Computed values

r2SCAN+U predicts that Co2As2O7 [P-31m] has a compression modulus of 111 GPa.
r²SCAN predicts that the manganese cobalt germanide Mn2Co3Ge [R-3m] has a compression modulus of 142 GPa.
r²SCAN predicts that ScTaB4 [Immm] has a compression modulus of 260 GPa.
r²SCAN gives the calcium yttrium manganese oxide CaYMn2O6 [Pmc21] a compression modulus of 194 GPa.
r2SCAN+U predicts that Li9Fe6Cr(PO4)8 [Pm] has a compression modulus of 97 GPa.
r²SCAN gives the silver rhodium telluride AgRhTe2 [R3m] a compression modulus of 73 GPa.
r²SCAN gives MoMn5C3 [Cm] a compression modulus of 168 GPa.
r2SCAN+U gives Ti3Ru2Ir3Si2O20 [Cmmm] a compression modulus of 276 GPa.
r2SCAN+rVV10 gives NbFe2 [Fd-3m] a compression modulus of 181 GPa.
r2SCAN+U predicts that AlVO3 [R-3] has a compression modulus of 239 GPa.
r2SCAN+rVV10 predicts that Ca2SBr2 [P-3m1] has a compression modulus of 25 GPa.
r2SCAN+rVV10 predicts that Rb10MnGa9O20(OH)4 [P1] has a compression modulus of 42 GPa.
r²SCAN gives the thallium calcium oxide Tl2Ca2O5 [Cmc21] a compression modulus of 108 GPa.
r2SCAN+rVV10 gives HgReCl6 [C2] a compression modulus of 16 GPa.
r²SCAN predicts that intermetallic Co2Al9 [P21/c] has a compression modulus of 116 GPa.
r2SCAN+U predicts that the strontium nickel oxide SrNi2O4 [P21/m] has a compression modulus of 136 GPa.
r2SCAN+U gives the lithium magnesium nickel oxide LiMg2NiO4 [C2/m] a compression modulus of 155 GPa.
r²SCAN predicts that Li2Ti3Sb2Te2 [P-3m1] has a compression modulus of 55 GPa.
r2SCAN+U gives MgFe2Al2HfV2O12 [P1] a compression modulus of 203 GPa.
r²SCAN gives MnCoB2 [Pmc21] a compression modulus of 257 GPa.
r²SCAN gives Co6RhPt [Fm-3m] a compression modulus of 211 GPa.
r²SCAN gives intermetallic WIr2Be9 [Pmmn] a compression modulus of 187 GPa.
LDA predicts that FePd2Be3 [P4/mmm] has a compression modulus of 212 GPa.
r²SCAN gives Zr2TiN [Immm] a compression modulus of 148 GPa.
r²SCAN gives Sr2SbI [R-3m] a compression modulus of 24 GPa.
r2SCAN+rVV10 gives the lutetium copper germanide LuCuGe [P63mc] (treated as non-magnetic) a compression modulus of 109 GPa.
r²SCAN gives the sodium iron oxide NaFeO3 [R-3] a compression modulus of 98 GPa.
r²SCAN gives the titanium tantalum carbide Ti4Ta2C5 [C2/m] a compression modulus of 231 GPa.
r2SCAN+U gives CuSO4·H2O [P-1] a compression modulus of 52 GPa.
r²SCAN gives the rhodium telluride Rh3Te8 [P21/c] a compression modulus of 65 GPa.
r2SCAN+U predicts that Mo2O3(OH) [P1] has a compression modulus of 160 GPa.
r²SCAN predicts that intermetallic Ni2Pd2Au [P-3m1] has a compression modulus of 170 GPa.